Computed values

* SnHfO2S [P4/mmm, no. 123]: PBE hole mass (harmonic mean over directions) 0.118 m_e
* NaSrLaWO6 [F-43m, no. 216]: revPBE (remark: doubtful) hole mass (harmonic mean over directions) 2.308 m_e
* Cs2PbSnCl6 [P4/mmm, no. 123]: PW91 hole mass (harmonic mean over directions) 0.162 m_e
* Na3Li3CdBr8 [C2/m, no. 12], biaxially strained by -1.5% in the (100) plane: PW91 (remark: doubtful) hole mass (harmonic mean over directions) 1.579 m_e
* corundum-type Mg4Ta2O9, under biaxial strain of +2.4% in the (11-20) plane, other dimensions fixed: r2SCAN (remark: doubtful) hole mass (harmonic mean over directions) 1.288 m_e
* Ba3ZrTi2O9 [P4mm, no. 99]: r2SCAN (remark: doubtful) hole mass (harmonic mean over directions) 1.338 m_e
* InGa3Al2P6 [Pm], +0.5% uniaxial strain along [010]: r2SCAN hole mass (harmonic mean over directions) 0.408 m_e
* Sn4S7Se [P3m1]: PBE+D3(BJ) hole mass (harmonic mean over directions) 0.540 m_e
* YGe2SbTe5 [P3m1]: r2SCAN hole mass (harmonic mean over directions) 0.158 m_e
* gamma-MgH2 [Pbcn, no. 60], biaxially strained by +2% in the (001) plane: TPSS hole mass (harmonic mean over directions) 1.023 m_e
* CsLuTi2O6 [Amm2, no. 38]: PBEsol hole mass (harmonic mean over directions) 1.911 m_e
* Cs2LiBiCl6 [P4/mmm, no. 123]: PBEsol+D3(BJ) hole mass (harmonic mean over directions) 2.110 m_e
* PbGeSi4N8 [F-43m, no. 216]: PBEsol hole mass (harmonic mean over directions) 0.822 m_e, shear modulus (Hill average) 159.3 GPa, Young's modulus (Hill average) 393.5 GPa, elastic constant C11 371.9 GPa, elastic constant C12 184.9 GPa
* ordered Cd0.25Mg0.5Zn0.25S0.75Se0.25 [Cm, no. 8], biaxially strained by -1.2% in the (001) plane: GLLB-SC hole mass (harmonic mean over directions) 0.596 m_e
* In6AlPAs6 [Cm, no. 8]: r2SCAN hole mass (harmonic mean over directions) 0.087 m_e
* ZrGe2SiO8 [P3m1]: r2SCAN hole mass (harmonic mean over directions) 2.063 m_e
* ordered W0.75Mo0.25Se2 [P-6m2, no. 187]: LDA hole mass (harmonic mean over directions) 0.942 m_e
* ordered AlSe0.5S0.5, 2D sheet: LDA hole mass (harmonic mean over directions) 3.098 m_e
* InGaAl2O6 [R3]: PBE hole mass (harmonic mean over directions) 1.947 m_e
* monoclinic ZrO2 [P21/c]: PBE (remark: doubtful) hole mass (harmonic mean over directions) 2.507 m_e
* CdMnSSe [P3m1, no. 156], FM ordering: TPSS hole mass (harmonic mean over directions) 0.240 m_e, largest spin moment on one atom 4.375 μB
* SnGeSiS6 [Cc], -2% biaxial strain in the (001) plane: LAK (remark: doubtful) hole mass (harmonic mean over directions) 1.164 m_e
* ZnCd5Te6 [P31m, no. 157]: PBEsol hole mass (harmonic mean over directions) 0.174 m_e
* SrPbZr2O6 [Pmm2, no. 25]: PBE (remark: doubtful) hole mass (harmonic mean over directions) 1.911 m_e
* PbNb2O6 [R3, no. 146], biaxially strained by -1% in the (0001) plane: PBEsol hole mass (harmonic mean over directions) 2.030 m_e
* NaBaCeSbO6 [F-43m, no. 216]: PBEsol (remark: doubtful) hole mass (harmonic mean over directions) 1.758 m_e
* BaSn3O4 [Cm, no. 8]: LDA hole mass (harmonic mean over directions) 1.113 m_e
* Tl3SbO3 [R3m, no. 160]: PBEsol hole mass (harmonic mean over directions) 0.838 m_e, elastic constant C11 27.55 GPa, elastic constant C12 24.09 GPa, elastic constant C13 13.53 GPa, elastic constant C33 50.56 GPa
* CdPb3O4, 2D sheet: RPBE (remark: doubtful) hole mass (harmonic mean over directions) 2.174 m_e
* YInGa4Al2N8 [Pm, no. 6], uniaxially strained by -2.4% along [100]: PBEsol hole mass (harmonic mean over directions) 0.936 m_e, energy relative to the unstrained cell 4.855 meV/atom, uniaxial stress, positive in tension -5.095 GPa
* Bi2Te2Se, 2D sheet, biaxial strain ε_∥ = +1.5%: PBE+D3 hole mass (harmonic mean over directions) 0.633 m_e, energy relative to the unstrained cell 3.579 meV/atom, mean in-plane stress, positive in tension 1.140 N/m
* Ag2TaNbO6 [P4/m]: PBE hole mass (harmonic mean over directions) 0.815 m_e, shear modulus (Hill average) 83.38 GPa, Young's modulus (Hill average) 214.3 GPa, elastic constant C11 246.2 GPa, elastic constant C12 127.4 GPa